Calculated properties

Within HSE06 on r²SCAN geometries, an O atom (bonded to 3 Ga; 3.24 Å from the defect) at interstitial H (charge +1; as a hydroxyl; nearest metals Ga at 2.4 Å, Ga at 2.4 Å, Ga at 2.7 Å, Ga at 2.7 Å and Ga at 2.7 Å) in amorphous form of Ga2O3 (remark: such values missed their lab check; a learned potential made the glass) is found to have a C_Q (e²qQ/h) of ¹⁷O of 4.86 MHz.

Within LAK on r²SCAN geometries, an O atom (of a hydroxyl; neighbours Ga at 1.85 Å (which has 4 O), In at 2.11 Å (5 O); H at 1.020 Å; 1.02 Å from the defect) at interstitial H (charge +1; as a hydroxyl; nearest metals In at 2.4 Å, Ga at 2.5 Å, Ga at 2.6 Å, Ga at 2.8 Å and Ga at 3.0 Å) in In-Ga-Zn oxide (amorphous, 1:4:1 metal atomic ratio) (remark: such values missed their lab check; a learned potential made the glass) is found to have a C_Q (e²qQ/h) of ¹⁷O of 5.43 MHz and a ηQ of 0.63.

An O atom (bonded to 2 In and 1 Ga at 1.89 to 2.11 Å) in a-InGaO (In:Ga = 3:1) (defect-free, quenched sample 4) was studied in r²SCAN with semicore states (remark: such values missed their lab check; a learned potential made the glass), where its C_Q (e²qQ/h) of ¹⁷O equals 4.84 MHz.

An O atom (bonded to 2 Ga and 2 Zn at 1.84 to 2.24 Å) in amorphous InGaZnO4 quenched at 270 K/ps (defect-free, quenched sample 3) was studied in r²SCAN with semicore states (remark: such values missed their lab check; a learned potential made the glass), where its C_Q (e²qQ/h) of ¹⁷O equals -2.99 MHz.